Computed values

When the reaction RuCp2* → Ru(cyclo[CCHCHCHCH])(Cp)* + H* on Ru(0001) is calculated with harmonic transition-state theory on RPBE//rev-vdW-DF2 (remark: the reactant is unbound in this method, so this means little), the log10 of the forward rate constant in s⁻¹ (200 °C) is 11.5, the log10 of the forward rate constant in s⁻¹ (300 °C) is 11.7 and the log10 of the forward rate constant in s⁻¹ (400 °C) is 11.9.
When the reaction Mo((CH3)3CN)2* + O* → Mo(CH3C(CH2)(CH3)N)((CH3)3CN)* + OH* on Mo(321) is calculated with harmonic transition-state theory on RPBE//rev-vdW-DF2, the log10 of the forward rate constant in s⁻¹ (200 °C, per site at unit coverages) is 2.3, the log10 of the forward rate constant in s⁻¹ (300 °C, per site at unit coverages) is 4.1, the log10 of the forward rate constant in s⁻¹ (400 °C, per site at unit coverages) is 5.4 and the log10 of the backward rate constant in s⁻¹ (300 °C, per site at unit coverages) is 0.9.